B2GP-PLYP-D3(BJ)//ωB97X-D3(BJ) gives the gas-phase dissociation WClBr3 → WClBr2 + Br (remark: not checked against measurements) a bond dissociation energy at 0 K of 3.43 eV.

ωB97M-V//ωB97X-D3(BJ) gives the gas-phase dissociation Si(SiMe3)Cl2 → Si(SiMe3)Cl + Cl (remark: not checked against measurements) a bond dissociation energy at 0 K of 3.67 eV.

ωB97M-V//ωB97X-D3(BJ) gives Cl atom loss from gaseous SnClBr3 to form SnBr3 (remark: not checked against measurements) a bond dissociation energy at 0 K of 3.49 eV.

r2SCAN-D4//ωB97X-D3(BJ) gives Cl atom loss from gaseous CF2Cl to form CF2 (remark: not checked against measurements) a bond dissociation energy at 0 K of 2.46 eV.